compound & symmetry & case & theory & surface energy [J/m²] \\
\hline
Cu$_{2}$NiSr(11$\bar{2}$0) slab & R$\bar{3}$m & slab thickness = 6.2 Å & DFT-PBEsol & 1.27 \\